First-principles data

With PBEsol, we obtain for diffusion of the interstitial B along the Σ5 (310)[001] symmetric tilt grain boundary in fluorite NiSi2 (remark: not checked against measurements; some host atoms leave their sites in the lowest form) a ΔE_seg (reference: same defect in bulk NiSi2, negative = segregation favored) of -3.19 eV.